compound & method & energy from the start [eV] \\
\hline
Si: silicon with 1 B, 1 N and 2 H added, and 1 Si removed, structure b0ebb1 & PBEsol & -0.48 \\